Simulation summary

| crystal | space group | method | minimum distance from Mn to its nearest neighbors [Å] | maximum first-shell Mn–neighbour separation r_max [Å] |
|---|---|---|---|---|
| monoclinic V₂MnSn₅Si | #5 | r²SCAN | 2.555 | 3.333 |